Simulation summary

* Al₂NiZnZr₂ (C2/m), (010) slab, 3.8-Å-thick slab: vdW-DF-C09 calculated energy gap 0.00 eV